DFT results

Q: What does r²SCAN+rVV10 give for glassy Hf0.56La0.23Al0.21O1.78 (remark: a learned potential made the glass)?
A: The mean Z*_Al is 2.86 e, the mean Z*_Hf is 4.84 e, the mean Z*_La is 4.20 e and the mean Z*_O is -2.40 e.

Q: What does r²SCAN+rVV10 give for glassy Al0.6Ti0.4O1.7 (remark: a learned potential made the glass)?
A: The density is 3.542 g/cm3, the Young's modulus is 145.247 GPa, the mean cationic coordination number ⟨CN⟩ is 5.027, the bond length averaged over all bonds is 1.876 Å and the ΔEf is -3.248 eV/atom.

Task: estimate the r²SCAN+rVV10 result for glassy Al0.56Hf0.44OxNy (N/(N+O) = 0.5) (remark: a learned potential made the glass).
Answer: ε∞ 4.65 and zero-frequency dielectric constant 16.1

Task: estimate the HSE06 hybrid DFT result for Pt substituting for Ga (PtGa) in glassy O0.6Ga0.4 (site-averaged) (remark: this method missed its lab check; a learned potential made the glass).
Answer: unrelaxed charge transition level from E_VBM, 0 → +1 in the 0 geometry 0.47 eV, vertical charge transition level below the CBM, charge 0 to +1 3.28 eV, unrelaxed charge transition level from E_VBM, -1 → 0 in the -1 geometry 1.31 eV, vertical charge transition level below the CBM, charge -1 to 0 2.44 eV, unrelaxed charge transition level from E_VBM, -2 → -1 in the -2 geometry 1.67 eV and vertical charge transition level below the CBM, charge -2 to -1 2.08 eV

Q: What does r²SCAN+D3 give for glassy Ge13S7.9Sb21Te58.1 (remark: a learned potential made the glass)?
A: The formation energy E_f is -0.015 eV/atom.

Q: What does r2SCAN meta-GGA give for amorphous Al69Zr16Ti10Hf5 oxide (remark: a learned potential made the glass)?
A: The zero-frequency dielectric constant is 12.692.

Q: What does r²SCAN+rVV10 give for glassy Al0.56Hf0.44OxNy (N/(N+O) = 0.05) (remark: a learned potential made the glass; this method failed its lab check; its conductivities tend to be low)?
A: The thermal conductivity (Allen-Feldman, 100 K) is 0.361 W/mK, the thermal conductivity (Allen-Feldman, 150 K) is 0.542 W/mK, the thermal conductivity (Allen-Feldman, 200 K) is 0.688 W/mK, the thermal conductivity (Allen-Feldman, 250 K) is 0.799 W/mK, the thermal conductivity (Allen-Feldman, 400 K) is 0.990 W/mK and the thermal conductivity (Allen-Feldman, 500 K) is 1.05 W/mK.

Task: estimate the r²SCAN+rVV10 result for amorphous Zn55In37Sn8 oxide (remark: a learned potential made the glass).
Answer: harmonic specific heat at 100 K 0.196 J/g·K, harmonic specific heat at 150 K 0.280 J/g·K, harmonic specific heat at 200 K 0.342 J/g·K, harmonic specific heat at 250 K 0.387 J/g·K, harmonic specific heat at room temperature 0.419 J/g·K and harmonic specific heat at 400 K 0.457 J/g·K

Q: What does r²SCAN+rVV10 give for glassy In0.58Si0.25Mg0.17O1.54 (remark: a learned potential made the glass)?
A: The harmonic specific heat at 500 K is 0.540 J/g·K and the harmonic specific heat at 600 K is 0.562 J/g·K.

Task: estimate the r2SCAN meta-GGA result for melt-quenched amorphous Ag3Mg70Zn27 (remark: a learned potential made the glass; not converged).
Answer: 300 K thermopower -5.7 μV/K

Task: estimate the r²SCAN+rVV10 result for glassy La0.61Al0.39OxNy (N/(N+O) = 0.15) (remark: a learned potential made the glass; this method failed its lab check; its conductivities tend to be low).
Answer: thermal conductivity (Allen-Feldman, 600 K) 0.857 W/mK

Task: estimate the r²SCAN+rVV10 result for glassy Sn0.56In0.24Si0.12W0.08O1.96 (remark: a learned potential made the glass; this method failed its lab check; its conductivities tend to be low).
Answer: thermal conductivity (Allen-Feldman, 600 K) 0.763 W/mK

Task: estimate the r²SCAN+rVV10 result for glassy Al0.75La0.25O1.5 (remark: a learned potential made the glass).
Answer: mean Z*_Al 2.71 e, mean Z*_La 3.95 e and mean Z*_O -2.01 e

Q: What does r²SCAN+rVV10 give for glassy Zr0.67Ti0.33O2 (remark: a learned potential made the glass)?
A: The mean Z*_O is -2.60 e, the mean Z*_Ti is 4.92 e and the mean Z*_Zr is 5.33 e.

Q: What does r²SCAN+rVV10 give for glassy Si0.85Ca0.15O1.85 (remark: a learned potential made the glass; this method failed its lab check; its conductivities tend to be low)?
A: The AF thermal conductivity at room temperature is 0.890 W/mK and the thermal diffusivity a (T = 300 K) is 0.510 mm²/s.

Task: estimate the r2SCAN meta-GGA result for glassy O0.4545Hf0.1818Si0.1818N0.1818 (remark: a learned potential made the glass).
Answer: static dielectric constant εs 11.96 and ε∞ 3.82

Task: estimate the r²SCAN+rVV10 result for amorphous Sb40Si22Se38 (remark: a learned potential made the glass).
Answer: density 4.551 g/cm3, Young's modulus 22.659 GPa, average coordination number 2.870, bond length averaged over all bonds 2.565 Å and ΔEf -0.134 eV/atom

Task: estimate the r²SCAN+rVV10 result for glassy B0.68Y0.32O1.5 (remark: a learned potential made the glass).
Answer: mean Z*_B 2.25 e, mean Z*_O -1.81 e and mean Z*_Y 3.70 e

Task: estimate the r2SCAN meta-GGA result for melt-quenched amorphous Mo32Ni50W18 (remark: a learned potential made the glass; some cells are partly ordered).
Answer: resistivity ρ at room temperature (Kubo-Greenwood) 125 μΩ cm

Q: What does HSE06 hybrid DFT give for C substituting for O (CO) in glassy O0.6La0.4 (site-averaged) (remark: this method missed its lab check; a learned potential made the glass)?
A: The unrelaxed charge transition level from E_VBM, -2 → -1 in the -2 geometry is 2.42 eV and the vertical charge transition level below the CBM, charge -2 to -1 is 2.35 eV.

Task: estimate the r²SCAN+rVV10 result for glassy Hf0.54Mg0.38Sr0.08OxNy (N/(N+O) = 0.06) (remark: a learned potential made the glass).
Answer: harmonic specific heat at 500 K 0.409 J/g·K and harmonic specific heat at 600 K 0.422 J/g·K

Q: What does r2SCAN meta-GGA give for glassy Hf0.43Al0.32Ti0.25O1.84 (remark: a learned potential made the glass)?
A: The zero-frequency dielectric constant is 18.098.

Task: estimate the r2SCAN meta-GGA result for Zr on Hf's site in amorphous La2Hf2O7 (mean over sites) (remark: the same calculation in HSE06 failed its lab check; a learned potential made the glass).
Answer: ε(+1/0) − Ev 0.13 eV and ε(0/-1) − Ev 3.99 eV

Q: What does r²SCAN+rVV10 give for glassy Al0.46Ba0.2Mg0.19Si0.15OxNy (N/(N+O) = 0.16) (remark: a learned potential made the glass)?
A: The glass-limit thermal conductivity at room temperature from Cahill's formula is 1.1 W/mK, the κ_min (Cahill-Pohl, high-T limit) is 1.2 W/mK, the vL is 5.98 km/s and the shear wave speed is 3.29 km/s.